Computed values

| crystal | symmetry | case | functional | result |
|---|---|---|---|---|
| Ba2ReH7 | Cm | -1.6% biaxial strain in the (001) plane | vdW-DF3-opt2 | energy relative to the unstrained cell 1.785 meV/atom; mean in-plane stress, positive in tension -1.222 GPa |
| L21 TiCu₂Al | - | (001) in-plane biaxial strain of -1.6% | PET-OMat-S (machine-learned potential) | energy relative to the unstrained cell 2.442 meV/atom; mean in-plane stress, positive in tension -1.751 GPa |
| tetragonal B₂NAs | P-4m2, No. 115 | -1.6% uniaxial strain parallel to [001] | r2SCAN+rVV10 | energy relative to the unstrained cell 3.294 meV/atom; uniaxial stress, positive in tension -6.694 GPa |
| rhombohedral Cd₅Sn₃Se₈ | R-3m, No. 166 | (0001) in-plane biaxial strain of +1.5% | PET-OMat-S (machine-learned potential) | energy relative to the unstrained cell 2.887 meV/atom; mean in-plane stress, positive in tension 1.191 GPa |